Computed values

[optB86b-vdW] NaCl-type thulium monoarsenide: heat of formation = -1.57 eV/atom; vs lab value: formation enthalpy = -72.8 kcal/mol (NaCl structure)
[HSEsol] γ-copper monoiodide: heat of formation = -0.36 eV/atom; vs lab value: formation enthalpy = -67.78 kJ/mol (298 K)
[r2SCAN+D4] monoclinic K2FeGe3Se8 (P2_1): heat of formation = -0.65 eV/atom
[PBE] hexagonal Hg3AsS4Br (P6_3mc): heat of formation = -0.21 eV/atom